First-principles data

| compound | space group | functional | long-wavelength birefringence in the independent-particle approximation | independent-particle refractive index in the long-wavelength limit |
|---|---|---|---|---|
| orthorhombic RbP4N7 | Pnma, #62 | r2SCAN with independent particles and HSE06's gap, at long wavelengths | 0.037 | 1.95 |
| orthorhombic K2O | Pnma, #62 | r2SCAN with independent particles and HSE06's gap, at long wavelengths | 0.017 | 1.72 |